Calculated properties

Formula; Space group; Case; Method; Remark; Result
ordered Cd₀.₆₂₅Hg₀.₃₇₅S; P3m1, trigonal; -3% (0001) biaxial strain, out-of-plane dimension fixed; PET-MAD-S 1.6+D3(BJ) (machine-learned potential); without LO-TO splitting; top optical phonon 329 cm⁻¹
Ruddlesden-Popper Fe₂Sr₃O₆; I4/mmm, tetragonal; shear strain of +1.5% between the [001] and [110] directions; DFT (r2SCAN); not the ground state; "mean distance to the nearest neighbour 2.088 Å; shortest distance from Fe to its first shell of neighbours 1.893 Å; longest distance from Fe to its first shell of neighbours 1.975 Å"
ordered Nb₀.₇₅Ta₀.₂₅Mo; P4/mmm, tetragonal; -; hybrid DFT (HSE06); -; calculated band gap 0.00 eV
Al₄NiPtRh₂; R3̄m, rhombohedral; shear strain of +1.5% between the [11̄00] and [0001] directions; BEEF-vdW; -; "density of states within about 0.2 eV of the Fermi level 0.580 states/eV per atom; energy relative to the unstrained cell 0.142 meV/atom; shear stress 0.231 GPa"